DFT results

crystal, symmetry, case, method, result
tetragonal strontium ruthenium sulfide (Sr2RuS4), I4/mmm, -, HSE06, electronic density of states near the Fermi level (within about 0.2 eV) 0.259 states/eV per atom
Nb5Ag3, C2/m, -, LDA, electronic density of states near the Fermi level (within about 0.2 eV) 0.871 states/eV per atom
orthorhombic tantalum zirconium carbide (TaZr2C), Cmmm, -, vdW-DF-C09, electronic density of states near the Fermi level (within about 0.2 eV) 0.570 states/eV per atom; average band velocity magnitude at EF 3.687 10⁵ m/s
tetragonal manganese boride (Mn2B), I4/mcm, "+3% [100] uniaxial strain, lateral dimensions fixed", BEEF-vdW, electronic density of states near the Fermi level (within about 0.2 eV) 0.934 states/eV per atom; strain energy 12.03 meV/atom; uniaxial stress (tension positive) 14.28 GPa